Calculated properties

compound  symmetry  functional  result
Na2O2  P-62m  G0W0 with the Bethe-Salpeter equation (from r2SCAN)  energy of the lowest direct exciton by G0W0 and the Bethe-Salpeter equation 3.87 eV; computed binding energy of the exciton that the optical gap counts 2.64 eV
CsPb2Nb3O10  Pmc21  G0W0 with the Wannier-Mott model (from r2SCAN)  energy of the lowest direct exciton by G0W0 and the Bethe-Salpeter equation 3.54 eV
Li2TiO3  Imm2  G0W0 with the Bethe-Salpeter equation (from r2SCAN)  energy of the lowest direct exciton by G0W0 and the Bethe-Salpeter equation 4.18 eV; computed binding energy of the exciton that the optical gap counts 0.75 eV
Na2Ta2O5F2  I4_1md  G0W0 with the Bethe-Salpeter equation (from r2SCAN)  energy of the lowest direct exciton by G0W0 and the Bethe-Salpeter equation 5.09 eV; computed binding energy of the exciton that the optical gap counts 1.05 eV
Tl3(BH4)Br2  P3m1  G0W0 with the Wannier-Mott model (from r2SCAN)  energy of the lowest direct exciton by G0W0 and the Bethe-Salpeter equation 4.12 eV